## SnPtS4, freestanding sheet, -1% biaxial strain in its plane
GGA-PBE results
strain energy: 2.511 meV per atom
mean in-plane stress (σ_xx + σ_yy)/2 (negative in compression): -1.024 N/m